Computed values

We ran r²SCAN on NbCoGe (space group Pnma) and found that its density of states within about 0.4 eV of the Fermi level is 0.532 states/eV per atom.